Compound	Symmetry	Case	Method	Remark	Result
CsBa	#12	[010] axis strained uniaxially by +0.5%	DFT-PBEsol	-	cell volume per atom 76.8 Å^3/atom
Bi₂FeAlO₆	#12	-	HSE03	doubtful: the k-mesh, or the interpolation on it, may be too coarse	largest single-site spin moment (m_max) 1.877 μB
Pd₂CoNiSn₂Si₂	#6	-	MACE-MPA-0 (machine-learned potential)	-	Hill shear modulus 28.74 GPa; polycrystalline Young's modulus (Hill) 78.91 GPa
ZrSnSSe₃	-	freestanding sheet	rSCAN	-	electron work function 6.27 eV